DFT results

PBEsol on HSE06 geometries run on HfZrO4 (HZO) (Pc, monoclinic), fluorine-aluminum pair (F_{O}–Al_{Zr}), polar orthorhombic phase, Hf and Zr in alternate (001) planes, charge +1, spin 1/2, on the O site with 2 Hf and 1 Zr at a mean 2.11 Å, about C1 symmetry, nucleus: Hf with 7 O at 2.05 to 2.29 Å, 3.64 Å from the atom with the most spin (remark: a lower, rearranged state exists) finished: ∫(ρ↑ − ρ↓) dV over the atom's Voronoi cell = -0.001 electrons
r2SCAN+rVV10//rev-vdW-DF2 run on MoSi2(10-11) surface reaction CH3CH2CHC* → CH3CHCHC* + H* (hexagonal crystal structure, Si-terminated slab) (remark: the same calculation in rev-vdW-DF2 missed its lab check) finished: forward activation barrier from the adsorbed reactant = 1.37 eV
r2SCAN+rVV10 run on polar orthorhombic (Pca21) ZrO2 with Sr on 3.12% of the cation sites, compensating vacancies on 1.56% of the O sites and uncompensated vacancies on 1.56% of the O sites, stress-free, one quasi-random Zr31SrO62 cell finished: ρ = 5.954 g/cm3, effective frequency of the polar phonons = 300 cm⁻¹
r²SCAN run on TaN (tantalum nitride) (Fm-3m, cubic), brittle cleavage parallel to the (110) crystallographic plane, cleavage across an interplanar gap of 1.55 Å, exposing Ta and N atoms on each side (remark: in r2SCAN the structure is unstable, or nearly so, even before it's strained; r2SCAN probably overstates the clean faces' magnetism) finished: rigid decohesion energy at an opening of 0.15 Å = 0.191 J m-2, rigid decohesion energy at an opening of 0.3 Å = 0.635 J m-2, rigid decohesion energy at an opening of 0.45 Å = 1.187 J m-2, rigid decohesion energy at an opening of 0.49 Å = 1.339 J m-2, rigid decohesion energy at an opening of 0.6 Å = 1.756 J m-2, rigid decohesion energy at an opening of 0.8 Å = 2.455 J m-2
RPBE ΔSCF on r2SCAN+rVV10 geometries run on bare (100) face of TiN, N atom (bonded to 2 C and Hf, and to Ti of the surface; one of 3 alike) of intact adsorbed Hf(NEtMe)4, surface concentration Γ = 0.56 nm⁻² (remark: its lab check passed, but had no case like this; the hole is probably overscreened in this small cell) finished: N 1s core-level binding energy (CLBE, Fermi-level reference, aligned to one measured peak) = 399.10 eV, N 1s core-level shift with respect to the substrate line = 1.88 eV
PBEsol on r2SCAN+rVV10 geometries run on N replacing O at the 180° (21-30) DW in wurtzite-phase ZnO, an IDB* broken by a kink at every 2.5 cells, which steps forward by shifting these kinks along, carrying one defect of charge -1 on every 89 Å² of wall (remark: not checked against measurements; uncorrected for its images' field, which can attract the wall) finished: barrier to the wall stepping through the defect in the more favourable direction = 0.425 eV, energy barrier for the DW to step through the point defect, hard direction of motion = 0.427 eV, ΔE_barrier for the DW to pass the defect, overall, easier direction = 0.615 eV, maximum cumulative energy rise as the domain wall passes the defect, harder direction = 0.633 eV
PBEsol on r2SCAN geometries run on Ti2CN (I41/amd, tetragonal), substitutional antimony impurity at the carbon site (Sb_{C}), ordered alloy (remark: not checked against measurements) finished: Sb impurity formation energy, referenced to bulk Sb and diamond = 8.08 eV
HSE06+D3(BJ)//r2SCAN+rVV10 run on a 4-atom Mn cluster on hydroxylated monoclinic HfO2(-111), with 2.3 terminal OH and 2.3 bridging OH per nm², lowest form found, unreacted with the surface (remark: the same calculation in r2SCAN+rVV10 missed its lab check; rests on an intact structure that is metastable against reacting with the surface) finished: average adatom–adatom binding energy per atom of the cluster, isolated-adatom reference (positive = attractive) = 0.58 eV, Eb/n relative to isolated gas-phase atoms (positive = bound) = 1.56 eV, E_frag (2 + 2 atoms, fragments adsorbed) = 0.28 eV